A Zn atom (bonded to 5 O at 2.04 to 2.18 Å) in amorphous In-Zn-O with In:Zn = 1:1 (defect-free, quenched sample 5) was studied in HSE06 on r2SCAN geometries (remark: such values missed their lab check; a learned potential made the glass), where its C_Q(⁶⁷Zn) equals -10.5 MHz.
Within r2SCAN, a Zn atom (bonded to 4 O at 1.95 to 2.01 Å) (the higher in coupling of 2 such) in amorphous In-Zn-O with In:Zn = 1:3 (defect-free, quenched sample 5) (remark: such values missed their lab check; a learned potential made the glass) is found to have a C_Q(⁶⁷Zn) of 17.6 MHz and an electric-field-gradient (EFG) asymmetry η of 0.60.
A Zn atom (bonded to 4 O; 2.83 Å from the defect) at interstitial H (charge -1; as H on metal; nearest metals Ga at 1.6 Å, Zn at 1.7 Å, Zn at 2.8 Å, Ga at 3.1 Å and Zn at 3.4 Å) in amorphous Ga-Zn-O with Ga:Zn = 1:2 was studied in HSE06 on r2SCAN geometries (remark: such values missed their lab check; a learned potential made the glass; usually not the lowest form at this charge; includes a lasting rearrangement of the glass), where its C_Q(⁶⁷Zn) equals -30.5 MHz.
A Zn atom (bonded to 4 O; 3.44 Å from the defect) at an O vacancy with one H 2.5 Å away (charge -1; as H on metal; the missing O was bonded to 2 In and 2 Zn; the metals nearest to the vacant site are In at 1.6 Å, In at 1.9 Å, In at 2.5 Å, Zn at 2.5 Å and Zn at 2.8 Å) in a-In–Ga–Zn–O with cation ratio In:Ga:Zn = 5:1:6 was studied in LAK on r2SCAN geometries (remark: such values missed their lab check; a learned potential made the glass; it may ionize in a larger cell; metals trap two of the electrons, and in HSE06 such forms are almost never as stable as charge +1; includes a lasting rearrangement of the glass; the sign means little, as η is near 1), where its C_Q(⁶⁷Zn) equals 14.7 MHz.
A Zn atom (bonded to 5 O; to 4 O without the defect; 3.90 Å from the defect) at an O vacancy (charge +2; the missing O was bonded to 4 In; nearest metals In at 2.4 Å, In at 2.4 Å, In at 2.7 Å, In at 2.9 Å and Zn at 3.6 Å) in amorphous In-Zn-O with In:Zn = 2:1 was studied in r2SCAN (remark: such values missed their lab check; a learned potential made the glass), where its C_Q(⁶⁷Zn) equals -26.1 MHz and its electric-field-gradient (EFG) asymmetry η equals 0.82.
A Zn atom (neighbours O at 1.87 and 1.98 Å; H at 1.59 Å; nearest metal Zn at 2.64 Å; 1.59 Å from the defect) at an O vacancy holding one H (charge -1; as H on metal; the missing O was bonded to 1 Ga and 2 Zn; nearest metals Zn at 1.2 Å, Zn at 1.8 Å, Ga at 1.9 Å, Zn at 3.3 Å and Ga at 3.8 Å) in low-density amorphous InGaZnO₄ (5.53 g/cm³) was studied in HSE06 on r2SCAN geometries (remark: such values missed their lab check; a learned potential made the glass; it may ionize in a larger cell; metals trap two of the electrons, and in HSE06 such forms are almost never as stable as charge +1), where its C_Q(⁶⁷Zn) equals 47.2 MHz and its electric-field-gradient (EFG) asymmetry η equals 0.74.
A Zn atom (neighbours O at 1.94, 1.95, 2.05 and 2.39 Å; H at 1.67 Å; nearest metal Zn at 2.93 Å; 1.67 Å from the defect) at interstitial H (charge -1; as H on metal; nearest metals Zn at 1.7 Å, Ga at 2.0 Å, In at 2.2 Å, In at 2.3 Å and Zn at 2.9 Å) in a-In–Ga–Zn–O with cation ratio In:Ga:Zn = 2:3:1 was studied in HSE06 on r2SCAN geometries (remark: such values missed their lab check; a learned potential made the glass; usually not the lowest form at this charge; the sign means little, as η is near 1), where its C_Q(⁶⁷Zn) equals 15.0 MHz and its electric-field-gradient (EFG) asymmetry η equals 0.95.
A Zn atom (neighbours O at 1.96, 2.02, 2.02 and 2.07 Å; nearest metal Zn at 3.17 Å; 2.24 Å from the defect) at interstitial H (charge +1; as a hydroxyl; nearest metals Zn at 2.2 Å, Zn at 2.5 Å, In at 2.6 Å, In at 2.6 Å and In at 2.8 Å) in amorphous In-Zn-O with In:Zn = 1:2 was studied in HSE06 on r2SCAN geometries (remark: such values missed their lab check; a learned potential made the glass), where its C_Q(⁶⁷Zn) equals -14.5 MHz and its electric-field-gradient (EFG) asymmetry η equals 0.84.
Within HSE06 on r2SCAN geometries, a Zn atom (bonded to 4 O; 3.93 Å from the defect) at an O vacancy (charge 0; the missing O was bonded to 2 In and 2 Zn; nearest metals Zn at 1.4 Å, In at 1.8 Å, Zn at 1.9 Å, In at 2.5 Å and In at 3.5 Å) in amorphous In-Ga-Zn oxide (In:Ga:Zn = 2:1:3) (remark: such values missed their lab check; a learned potential made the glass) is found to have a C_Q(⁶⁷Zn) of -24.0 MHz.
A Zn atom (bonded to 4 O; 3.94 Å from the defect) at an O vacancy (charge 0; the missing O was bonded to 2 Ga and 1 Zn; nearest metals Ga at 1.4 Å, Zn at 1.7 Å, Ga at 1.8 Å, Zn at 3.3 Å and Ga at 3.5 Å) in amorphous Ga-Zn oxide (Ga:Zn = 2:1) was studied in r2SCAN (remark: such values missed their lab check; a learned potential made the glass), where its C_Q(⁶⁷Zn) equals 19.6 MHz and its electric-field-gradient (EFG) asymmetry η equals 0.33.
Within r2SCAN, a Zn atom (bonded to 4 O; 3.14 Å from the defect) at interstitial H (charge -1; as a hydroxyl; nearest metals Zn at 2.4 Å, Zn at 2.5 Å, Zn at 2.6 Å, Zn at 2.6 Å and Zn at 2.8 Å) in amorphous Ga-Zn oxide (Ga:Zn = 1:5) (remark: such values missed their lab check; a learned potential made the glass; it may ionize in a larger cell; metals trap two of the electrons, and in HSE06 such forms are almost never as stable as charge +1; includes a lasting rearrangement of the glass; the sign means little, as η is near 1) is found to have a C_Q(⁶⁷Zn) of -15.3 MHz and an electric-field-gradient (EFG) asymmetry η of 0.99.
Within HSE06 on r2SCAN geometries, a Zn atom (bonded to 4 O; 3.02 Å from the defect) at an O vacancy holding one H (charge -1; as H on metal; the missing O was bonded to 2 Ga and 1 Zn; nearest metals Ga at 1.4 Å, Ga at 2.0 Å, Zn at 2.0 Å, Ga at 3.3 Å and Ga at 3.5 Å) in amorphous Ga-Zn-O with Ga:Zn = 1:1 (remark: such values missed their lab check; a learned potential made the glass; metals trap two of the electrons; includes a lasting rearrangement of the glass) is found to have a C_Q(⁶⁷Zn) of -11.4 MHz.
A Zn atom (bonded to 4 O; 3.84 Å from the defect) at an O vacancy holding two H (charge 0; as two H on metals; the missing O was bonded to 2 In, 1 Ga and 1 Zn; nearest metals In at 2.0 Å, In at 2.2 Å, Ga at 2.3 Å, Zn at 2.8 Å and Ga at 3.3 Å) in a-In–Ga–Zn–O with cation ratio In:Ga:Zn = 3:1:2 was studied in HSE06 on r2SCAN geometries (remark: such values missed their lab check; a learned potential made the glass; includes a lasting rearrangement of the glass), where its C_Q(⁶⁷Zn) equals 38.3 MHz.
Within LAK on r2SCAN geometries, a Zn atom (with a share of the trapped electrons; neighbours O at 1.96, 2.01 and 2.04 Å; nearest metal Ga at 2.54 Å; 2.29 Å from the defect) at interstitial H (charge -1; as a hydroxyl; nearest metals Zn at 2.3 Å, Ga at 2.3 Å, Ga at 2.4 Å, Ga at 2.7 Å and Ga at 3.0 Å) in amorphous Ga-Zn-O with Ga:Zn = 5:1 (remark: such values missed their lab check; a learned potential made the glass; metals trap two of the electrons; includes a lasting rearrangement of the glass; the sign means little, as η is near 1) is found to have a C_Q(⁶⁷Zn) of 17.1 MHz and an electric-field-gradient (EFG) asymmetry η of 0.99.
Within r2SCAN, a Zn atom (bonded to 4 O and 1 H; to 4 O without the defect; 1.82 Å from the defect) at interstitial H (charge -1; as H on metal; nearest metals Ga at 1.6 Å, Zn at 1.8 Å, Ga at 2.9 Å, Ga at 3.2 Å and In at 3.4 Å) in amorphous In-Ga-Zn oxide (In:Ga:Zn = 3:2:1) (remark: such values missed their lab check; a learned potential made the glass; usually not the lowest form at this charge) is found to have a C_Q(⁶⁷Zn) of 7.5 MHz and an electric-field-gradient (EFG) asymmetry η of 0.88.
A Zn atom (bonded to 4 O; 3.30 Å from the defect) at an O vacancy holding two H (charge 0; as two H on metals; the missing O was bonded to 1 Ga and 2 Zn; nearest metals Ga at 1.9 Å, Zn at 1.9 Å, Zn at 2.1 Å, Zn at 3.1 Å and Ga at 3.3 Å) in amorphous In-Ga-Zn oxide (In:Ga:Zn = 1:1:2) was studied in HSE06 on r2SCAN geometries (remark: such values missed their lab check; a learned potential made the glass; the sign means little, as η is near 1), where its C_Q(⁶⁷Zn) equals 12.5 MHz.